DFT results

According to PBEsol ΔSCF on r2SCAN+rVV10 geometries, a surface Ru atom (bonded to 3 H and 9 Ru, and to Ga of the adsorbate; 0.1 Å above the adsorbate-free surface's top heavy atom) beside intact adsorbed GaCl3 on Ru(0001) slab with H adatoms in threefold fcc sites at full monolayer coverage (adsorbed at an areal density of 0.99/nm²) (remark: its lab check passed, but had no case like this) has a Ru 3d5/2 binding energy (referenced to the Fermi level, calibrated to one measured line) of 279.74 eV and a Ru 3d5/2 CLS relative to the substrate component of -0.25 eV.